DFT results

Crystal & Symmetry & System & Method & Remark & Average nearest-neighbour interatomic distance [angstrom] & Film thickness measured between the outermost atomic centers [angstrom] & Shortest interatomic contact [angstrom] \\
\hline
Nb$_3$Si$_2$(100) surface & P4/mbm & 16.8 Å slab & DFT-r2SCAN & - & 2.534 & 15.29 & 2.420 \\
Li$_2$RbSbBr$_6$(10-10) surface & R-3 & 7.9 Å slab & DFT-PBEsol & - & 2.589 & 8.727 & 2.369 \\
Co2Pt5Ni3 & C2/m & (100) surface, 4.1 Å film & DFT-PBEsol & - & 2.470 & 3.102 & 2.437 \\
SrAs(11-20) surface & P-6m2 & 7.2 Å slab & DFT-r2SCAN & - & 2.808 & 4.750 & 2.499 \\
ZnNi$_2$Ca$_2$(100) surface & Immm & 6.1 Å slab & DFT-r2SCAN & - & 2.561 & 4.494 & 2.262 \\
IrAsTe & P21/c & (001) surface, 6.2 Å film & DFT-r2SCAN & - & 2.465 & 4.197 & 2.381 \\
SnRh$_5$(010) surface & C2/m & 5.8 Å slab & DFT-r2SCAN & - & 2.665 & 4.303 & 2.640 \\
Ti4AuZn & P4/mmm & (110) surface, 4.2 Å film & DFT-r2SCAN & - & 2.648 & 3.275 & 2.619 \\
CuSO4 & P-42c & (101) surface, 7.9 Å film & DFT-PBEsol & - & 1.566 & 6.218 & 1.431 \\
Ag$_3$RbTe$_2$(110) surface & C2/m & 4.3 Å slab & DFT-PBEsol & - & 2.758 & 3.904 & 2.636 \\
hexagonal cesium trichlorovanadate(II) & - & (11-20) surface plane, 7.2 Å slab & DFT-HSE06 & not the ground state & 2.673 & 6.614 & 2.453 \\
disilicon carbide(110) surface & I4$_1$/amd & 6.9 Å slab & DFT-r2SCAN & - & 1.839 & 5.391 & 1.722 \\